When V2SSe3 (P3m1) (on the lattice of W2SSe3) is calculated with DFT-PBE, the average DOS within approximately ±0.2 eV of the Fermi level is 0.304 states/eV per atom, the spin polarisation in the vicinity of the Fermi level is -28.63 % and the largest on-site spin moment is 1.226 μ_B.
We ran DFT (r2SCAN) on Mn₆AlSi (manganese aluminum silicide) (Pm-3) (lattice fixed to that of Mo₆AlSi) and found that its average DOS within approximately ±0.2 eV of the Fermi level is 0.619 states/eV per atom, its spin polarisation in the vicinity of the Fermi level is -48.81 % and its largest on-site spin moment is 3.774 μ_B.
We ran DFT-PBE on MgSnAs₂ (magnesium tin arsenide) (R3m) (+3% [0001] uniaxial strain, lateral dimensions fixed) (remark: doubtful) and found that its average DOS within approximately ±0.2 eV of the Fermi level is 0.093 states/eV per atom.
We ran PBE+D3(BJ) on Hf₂TaS₅Se (Cm) and found that its average DOS within approximately ±0.2 eV of the Fermi level is 0.293 states/eV per atom.
When barium iron niobate (Ba₂FeNbO₆) (P4/mmm) is calculated with r2SCAN+rVV10 (remark: not the ground state), the average DOS within approximately ±0.2 eV of the Fermi level is 0.145 states/eV per atom, the spin polarisation in the vicinity of the Fermi level is -52.90 % and the largest on-site spin moment is 4.001 μ_B.
When Ni3InBi (P-6m2) is calculated with DFT-PBE, the average DOS within approximately ±0.2 eV of the Fermi level is 0.657 states/eV per atom.
When intermetallic Ti₂CdPb (Pmmm) ((001) biaxial strain, ε∥ = +1.5%, ε⊥ = 0) is calculated with WC, the average DOS within approximately ±0.2 eV of the Fermi level is 0.862 states/eV per atom, the average vF is 3.100 10⁵ m/s, the strain energy per atom is 6.290 meV/atom and the half-trace of the in-plane stress tensor (compression negative) is 3.265 GPa.
We ran BLYP on CoNiGe (P3m1) and found that its average DOS within approximately ±0.2 eV of the Fermi level is 0.780 states/eV per atom, its spin polarisation in the vicinity of the Fermi level is -17.31 % and its largest on-site spin moment is 0.488 μ_B.
When a sheet of MoReS4 (-1.6% biaxial strain in its plane) is calculated with DFT (r2SCAN) (remark: doubtful: the average over energy may be far from the value at the Fermi level itself, and can even change the other way), the average DOS within approximately ±0.2 eV of the Fermi level is 0.469 states/eV per atom.
We ran DFT-PBE on intermetallic Co₂Ni₂Al₃ (R-3m) ((0001) biaxial strain, ε = +1.2%) and found that its average DOS within approximately ±0.2 eV of the Fermi level is 1.101 states/eV per atom, its spin polarisation in the vicinity of the Fermi level is -45.17 % and its largest on-site spin moment is 1.173 μ_B.
We ran DFT-PBE on a 2D slab of NbMoS₄ (niobium molybdenum sulfide) (uniaxial strain εyy = +0.75%, y in-plane and ⊥ shortest lattice vector) and found that its average DOS within approximately ±0.2 eV of the Fermi level is 0.475 states/eV per atom.
We ran DFT-PBE on HgMg₂Se₃ (mercury magnesium selenide) (P-3m1) (remark: doubtful) and found that its average DOS within approximately ±0.2 eV of the Fermi level is 0.070 states/eV per atom.
When TiSnNbS6 (Cm) (on the lattice of TiSnNbSe6) is calculated with PBE+D3(BJ) (remark: doubtful), the average DOS within approximately ±0.2 eV of the Fermi level is 0.356 states/eV per atom.
We ran DFT-PBEsol on intermetallic Co₃Pd₄Ni₃ (Cm) (ε_[100] = -0.8%, uniaxial) and found that its average DOS within approximately ±0.2 eV of the Fermi level is 1.180 states/eV per atom, its spin polarisation in the vicinity of the Fermi level is -75.10 %, its largest on-site spin moment is 1.934 μ_B, its strain energy per atom is 0.256 meV/atom and its uniaxial stress (+ tensile, − compressive) is -0.900 GPa.
We ran DFT-PBE on tungsten phosphide (WP) (P-6m2) (ε_[11-20] = +2%, uniaxial) and found that its average DOS within approximately ±0.2 eV of the Fermi level is 0.422 states/eV per atom, its average vF is 6.299 10⁵ m/s, its strain energy per atom is 4.785 meV/atom and its uniaxial stress (+ tensile, − compressive) is 5.253 GPa.
We ran DFT (LDA) on IrP4 (Immm) and found that its average DOS within approximately ±0.2 eV of the Fermi level is 0.275 states/eV per atom.
When intermetallic TaW₂ (Fmmm) (ε_[001] = -1.2%, uniaxial) is calculated with DFT-PBEsol, the average DOS within approximately ±0.2 eV of the Fermi level is 0.444 states/eV per atom, the average vF is 7.822 10⁵ m/s, the strain energy per atom is 2.140 meV/atom and the uniaxial stress (+ tensile, − compressive) is -3.628 GPa.
We ran DFT-PBEsol on tetratantalum hafnium pentacarbide (HfTa₄C₅) (C2/m) (ε_[010] = -0.8%, uniaxial) and found that its average DOS within approximately ±0.2 eV of the Fermi level is 0.269 states/eV per atom, its strain energy per atom is 1.186 meV/atom and its uniaxial stress (+ tensile, − compressive) is -4.224 GPa.
We ran DFT (LDA) on FeNiB₂ (iron nickel boride) (Amm2) and found that its average DOS within approximately ±0.2 eV of the Fermi level is 0.497 states/eV per atom, its average vF is 2.314 10⁵ m/s, its spin polarisation in the vicinity of the Fermi level is -8.36 % and its largest on-site spin moment is 0.449 μ_B.
When Ag₃Sb (silver antimonide) (Pmmn) is calculated with DFT (r2SCAN), the average DOS within approximately ±0.2 eV of the Fermi level is 0.179 states/eV per atom.
When VTi3Si4 (Pmmm) (+1% biaxial strain in the (001) plane, other dimensions held) is calculated with DFT-PBE, the average DOS within approximately ±0.2 eV of the Fermi level is 0.646 states/eV per atom.
We ran rVV10 on ordered Si₀.₅Ge₀.₂₅Sn₀.₂₅ (P3m1) ((0001) biaxial strain, ε = -4.5%) (remark: doubtful: it relaxed to a cell whose proportions differ from the given one's by over 8%) and found that its average DOS within approximately ±0.2 eV of the Fermi level is 0.464 states/eV per atom, its strain energy per atom is 26.03 meV/atom and its half-trace of the in-plane stress tensor (compression negative) is 0.502 GPa.
When NbSSe (P6₃mc) is calculated with optB88-vdW, the average DOS within approximately ±0.2 eV of the Fermi level is 0.968 states/eV per atom.
We ran DFT-PBE on Sr2TiMnO6 (P4/mmm) (at 4 GPa) (remark: not the ground state; doubtful) and found that its average DOS within approximately ±0.2 eV of the Fermi level is 0.100 states/eV per atom and its spin polarisation in the vicinity of the Fermi level is 78.23 %.